Computed values

According to PET-OMat-S (machine-learned potential), a Cu dopant on a Pd site (CuPd) in TaPd2 in Immm, no. 71 (sublattice concentration 1/18) has a substitutional energy of 0.8 eV.
At the SCAN level, P substituting for As (site 2 of 3) in Ga3AlAs3Sb in R3m (1 in 12) (remark: doubtful: it includes the strain energy of another functional's geometry) shows a substitutional energy of 0.0 eV.